Calculated properties

harmonic transition-state theory on r²SCAN+rVV10//rev-vdW-DF2 gives the reaction Al(N(CH3)2)2(EtCp)* → Al(N(CH3)2)2* + (EtCp)* on Al-terminated NiAl(100) (remark: the same calculation in rev-vdW-DF2 missed its lab check on barriers; the barrier may be far too high, as the path may not begin at the reactant's lowest pose; an earlier saddle may be higher; no saddle was found on the path) a log10 of the reverse reaction rate per site in s⁻¹ at unit coverages and 300 °C of 5.6 and a log10 γ at 300 °C, γ = reaction probability per gas-surface collision of 0.0. r²SCAN+rVV10 gives the band of the C-H stretch of CH bonded to two C and two Co (one mode per cell) at the reacting site after the step aniline → NHPh* + H* (aniline dissociates at a bond to H) on bare Co(0001) (0.8 nm² cell) (remark: such values missed their lab check in r2SCAN+rVV10; the product may have lower forms) a ν̃_harm of 2993 cm⁻¹, a 0→1 transition wavenumber (Morse oscillator estimate) of 2855 cm⁻¹ and a ν̃_harm with H replaced by ²H of 2207 cm⁻¹. r2SCAN meta-GGA predicts that InSb (F-43m) with Sn replacing 3.12% of the Sb atoms (4.5×10²⁰ cm⁻³) (regular array of uncharged dopant atoms, r2SCAN+rVV10-optimized cell of the undoped host, spin-orbit effects omitted) (remark: not checked against measurements) has a number of free holes per dopant atom of 1. r2SCAN meta-GGA gives AsIn in F-43m, No. 216 (uniaxial tension along [100] superimposed on a constant hydrostatic tensile stress of 2 GPa, other stress components relaxed, stress and strain relative to the hydrostatic state) an ε_trans (⊥ load, ⊥ [010]) at ε_axial = +1% of -0.3 %, an ε_trans (⊥ load, ⊥ [010]) at ε_axial = +2.5% of -0.8 %, an ε_trans (⊥ load, ⊥ [010]) at ε_axial = +5% of -1.5 %, an ε_trans (⊥ load, ⊥ [010]) at ε_axial = +7.5% of -2.2 %, an ε_trans (⊥ load, ⊥ [010]) at ε_axial = +10% of -2.7 % and an ε_trans (⊥ load, ⊥ [010]) at ε_axial = +12.5% of -3.2 %. B3LYP-D4/C-PCM predicts that the second intermediate in the aqueous cleavage of the Ge-Ge bond of Ge(GeH3)(OH)2-GeH3 (a cluster model of germanium) by F⁻ (no further explicit waters, etchant at 1 mol/L, associative path; at this point: with the bond broken and a new group on the center) has a Ge–Ge(leaving group) distance of 4.154 angstrom, a new Ge–F bond length of 1.807 angstrom and an entering group–reaction centre–leaving group bond angle of 104 °. r2SCAN meta-GGA gives one impact of a neutral 50 eV Kr atom on pristine monoclinic HfO2(-111) (0 K slab, normal-incidence trajectory whose line lies 0.80 Å from O 1.2 Å under the top and 1.59 Å from Hf 1.2 Å under the top, taken at the projectile's force maximum) (remark: not checked against measurements; one trajectory, not a mean) an E_pot − E_pot(slab at rest, projectile at ∞) of 19.48 eV. r²SCAN molecular dynamics predicts that the Si recoil in N4Si3 (β-Si3N4 structure, PKA coordinated by 4 N, 182-atom supercell, 0 K, recoil direction ~3° from [0001] and 31° from the direction to a bonded neighbor, impact parameter 0.1 Å with the Si atom 2.9 Å ahead) has a greatest distance of the primary recoil atom from its original site for an initial kinetic energy of 42.8 eV of 2.30 angstrom, a greatest distance of the primary recoil atom from its original site for an initial kinetic energy of 51.4 eV of 2.37 angstrom, a greatest distance of the primary recoil atom from its original site for an initial kinetic energy of 61.6 eV of 2.44 angstrom, a greatest distance of the primary recoil atom from its original site for an initial kinetic energy of 74 eV of 2.53 angstrom, a greatest distance of the primary recoil atom from its original site for an initial kinetic energy of 88.7 eV of 2.63 angstrom and a greatest distance of the primary recoil atom from its original site for an initial kinetic energy of 97.2 eV of 2.69 angstrom. LAK with a full core hole on r²SCAN geometries predicts that an O atom (neighbours Ga at 1.84 Å (which has 4 O), Ga at 1.84 Å (5 O), In at 2.21 Å (6 O)) in amorphous In-Ga-Zn oxide (In:Ga:Zn = 2:3:1) (defect-free, quenched sample 2, 1 eV broadening, energy scale calibrated to ZnO's measured peak) (remark: such values missed their lab check; a learned potential made the glass) has an onset energy of the oxygen K-edge NEXAFS spectrum at the 0.25 Mb level of 532.08 eV, a center of gravity of the O K-edge absorption from 528 to 548 eV of 538.73 eV, an O K-edge XAS peak position (1st of 3 peaks) of 533.8 eV, an O K-edge XAS peak position (peak 2 of 3) of 538.2 eV and a photon energy at the 3rd of 3 O K-edge absorption maxima of 541.0 eV. r2SCAN meta-GGA gives a Ga atom (bonded to 5 O; 3.84 Å from the defect) at interstitial H (charge -1; as H on metal; nearest metals Ga at 1.5 Å, Ga at 2.3 Å, Ga at 2.9 Å, Ga at 3.3 Å and In at 3.4 Å) in amorphous In-Ga oxide (In:Ga = 1:5) (remark: such values missed their lab check; a learned potential made the glass; usually not the lowest form at this charge) a C_Q(⁷¹Ga) of 17.2 MHz and an asymmetry parameter η of the electric field gradient tensor of 0.81. HSE06 hybrid DFT gives V_O+H near the SiO2/Si0.75Ge0.25(001) interface, with the Si0.75Ge0.25 strained to Si (within non-crystalline SiO2, 1.8 Å from interface no. 1) (remark: one site in one model; its depth differs with its charge; not checked against measurements) a passivation reaction energy relative to H2 molecules, with the Fermi level at Si0.75Ge0.25 midgap (negative if exothermic) of 0.67 eV. LAK on r²SCAN geometries gives an O atom (bonded to 1 In and 2 Ga; 3.20 Å from the defect) at an O vacancy (charge +2; the missing O was bonded to 1 In, 1 Ga and 1 Zn; nearest metals Zn at 2.5 Å, In at 2.8 Å, Ga at 2.9 Å, Ga at 3.2 Å and Zn at 3.3 Å) in amorphous In-Ga-Zn oxide (In:Ga:Zn = 1:2:1) (remark: such values missed their lab check; a learned potential made the glass) a C_Q(¹⁷O) of 5.85 MHz. r2SCAN meta-GGA gives polar orthorhombic (Pca21) Hf0.5Zr0.5O2 with Pr on 18.8% of the cation sites and compensating vacancies on 4.69% of the O sites (stress-free, one quasi-random Hf13Zr13Pr6O61 cell) (remark: not checked against measurements; the polar phase is strongly distorted) an orientationally averaged ε_∞ of 4.72. optB86b-vdW on r²SCAN geometries gives K migration by the vacancy mechanism in TiSi2 in Cmcm (on Si's site, paired with a vacancy of Si, axes a < c < b) (remark: not checked against measurements; activation energies built on it missed their lab check) a migration energy along [100] of 1.91 eV, an upper estimate of the hopping barrier for two-dimensional migration within the (010) plane of 2.10 eV, an upper bound on the barrier to 3D long-range migration, E_m of 3.31 eV and a highest transition-state energy among the impurity hops, referenced to the ground-state impurity–vacancy complex of 1.91 eV. DFT (PBEsol) gives polar orthorhombic (Pca21) ZrO2 with Tm on 6.25% of the cation sites and compensating vacancies on 1.56% of the O sites (stress-free, one quasi-random Zr30Tm2O63 cell, uniform polarization reversal with oxygen crossing the cation planes, through Pbcm) (remark: the same calculation in r2SCAN+rVV10 missed its lab check; real films switch at far lower fields) an intrinsic coercive field from max. dE/dP along the path, forward switching of 15.8 MV/cm and an intrinsic coercive field for backward switching, from the steepest slope of the energy path of 14.7 MV/cm. ωB97M-V/C-PCM//B3LYP-D4 gives Si-Ge oxidation in Si(GeH3)2(OH)-GeH3 (cluster model for SiGe) by peroxyethanoic acid with added HF, aqueous (1 mol dm⁻³ preassociated etchant, 3 further water molecules treated explicitly, oxidation in more than one elementary step) (remark: this method missed its lab check; the change with temperature is unreliable; ωB97M-V's barriers for Ge and SiGe are far above those from measured etch rates) a decadic logarithm of the Eyring–Polanyi rate per bond in s⁻¹ at 80 °C with the pre-formed etchant complex at 1 mol dm⁻³ of -1.9. PBEsol ΔSCF on r²SCAN geometries gives a Na–Y defect pair (Na_Ca–Y_Ca) in cubic CaF2 (charge 0, atom: Na with 8 F at 2.37 to 2.52 Å, part of the defect) (remark: such values missed their lab check, which had only other elements) a Na 1s BE shift referenced to the sodium-on-calcium defect with charge -1 of 0.49 eV. RPBE at r²SCAN's lattice predicts that a Be interstitial defect (Be_i) in GaN (charge state +2, C_3v symmetry) has a mean separation of the defect's beryllium atom from 3 neighbouring nitrogen atoms of 1.686 angstrom. r²SCAN+rVV10 gives the reaction Zn-O + H2 → Zn-H + H-O of one molecule with one Zn-O bond in amorphous Zn2SiO4 network (d(Zn–O) = 2.01 Å, bond selected for a low-lying product, attacked Zn 5-fold coordinated by O, leaving O bonded to 1 Si and 2 Zn, angles 95°, 140° to the bond) (remark: this method missed its lab check on reaction energies; a learned potential made the glass; other bonds change too; the search is unsure in glasses with a metal; reducing the cations instead may be far more favourable) a reaction free energy (25 °C, 1 bar of each gas) of -0.15 eV, a reaction free energy (400 °C, 1 bar of each gas) of 0.33 eV and a reaction free energy (900 °C, 1 bar of each gas) of 0.98 eV. RPBE//rev-vdW-DF2 predicts that the reaction SiHCl3* → SiCl3* + H* on Ni/Si-terminated NiSi(111) precovered with 6.9 Cl per nm² (1.16 nm² cell) (remark: the barrier may be too high, as the path starts above the reactants' lowest state; the layer rearranges into a higher form than its reference, and a lower one may exist; the reactant is unbound in this method, so this means little) has a forward barrier E_a,fwd, referenced to the adsorbed reactant of 1.97 eV. PBEsol ΔSCF on r²SCAN+rVV10 geometries predicts that an O atom (in C4H13N2OV; bonded to H and V; accepting 2 H bonds from O) of the adsorbed product of the step O-V(NMe2)3* + H2O → O-V(NMe2)2(OH)* + HNMe2 (earlier: V(NMe2)4 binds at O-H and loses NMe2 as HNMe2) on α-cristobalite SiO2(101) with 4.9 single silanols per nm² (coverage 0.61 per nm²) (remark: its lab check passed, but had no case like this; the product may have lower forms) has an O 1s BE (vs. E_vac of the adsorbate-free surface, one-point calibration to experiment) of 537.85 eV and an O 1s binding energy shift relative to the substrate peak of -0.09 eV. HSE06 hybrid DFT predicts that interstitial Mo in cristobalite-like GeSe2 in I-42d (remark: a lower state may be missing; a further charge may be stable; this method missed its lab check) has a highest thermodynamically stable charge state of 3 e and a lowest thermodynamically stable charge state of -3 e. rev-vdW-DF2 gives H loss from adsorbed HCOOH to give COOH* and H* on Ir(211) after preadsorption of 1.6 C5H5 per nm² (A = 1.82 nm²) (remark: this method missed its lab check on clean surfaces' barriers) a forward barrier E_a,fwd, referenced to the adsorbed reactant of 0.16 eV and a reverse barrier height, E_b,rev, from products at infinite separation on the surface of 1.27 eV. r²SCAN+rVV10 gives polar Pca2₁ Hf0.5Zr0.5O2 containing Ca on 6.25% of cation sites together with compensating O-site vacancies on 3.12% of O sites ((111) film with ε_xx = ε_yy = 0% in the film plane, one Hf15Zr15Ca2O62 SQS supercell, homogeneous reversal, former spacer layers carrying the polarization afterwards and former polar layers acting as spacers) a mean anion displacement between the two polarization states, relative to the cations of 0.497 angstrom and an effective charge of an anion over its travel of -1.97 e. a mean-field microkinetic model on rev-vdW-DF2 (worse than guessing on published processes) predicts that thermal ALD of CuAl2 on Al/Cu-terminated θ-CuAl2(101) from Cu(acac)2, then Al(CH3CH(CH2)CH3)3 (doses: 10 Pa for 2 s then 100 Pa for 10 s, with 5 s purges, acac: acetylacetonate) (remark: this model missed its lab check; growth from the precursor alone may be false; the precursor already loosens a ligand as it lands; the model has no sink for the precursor's carbon, so any that stays limits growth; saturation is unsure, as dense layers rebuild the surface; no growth of CuAl2, with solid Al2O3 favoured; that may be false, as this functional puts deposition too far uphill; the co-reactant alone keeps depositing its own metal) has a net growth per cycle (GPC) of Al at 100 °C of 0.00 atoms/nm² and a net growth per cycle (GPC) of Cu at 100 °C of 0.00 atoms/nm².